First-principles data

Within DFT-r2SCAN, monoclinic W2MoPtTe8 [Pm, No. 6] (remark: doubtful: it includes the strain energy of another functional's geometry) is found to have a heat of formation of -0.15 eV per atom.
Within DFT-PBEsol, monoclinic MgCdHgO3 [Cm, No. 8] is found to have a heat of formation of -1.30 eV per atom.
orthorhombic Ti3CN2 [Immm, No. 71] was studied in DFT-PBE, where its heat of formation equals -1.49 eV per atom.
A two-dimensional crystal of orthorhombic V2O2ClBr [Pmm2, No. 25] (1 monolayer) was studied in PBE+D3(BJ), where its heat of formation equals -1.72 eV per atom.